Calculated properties

Compound	Symmetry	Method	Elastic shear modulus [GPa]	Tensile modulus [GPa]	Poisson's ratio	D_calc [g/cm3]	Inverse volume compressibility [GPa]	Universal anisotropy index A^U
Sr2Rh5Zn5	Pmmm, #47	DFT-r2SCAN	52.7	137	0.30	8.09	114	0.20
ScWMn4	F-43m, #216	DFT-r2SCAN	73.7	175	0.19	8.41	93.1	0.03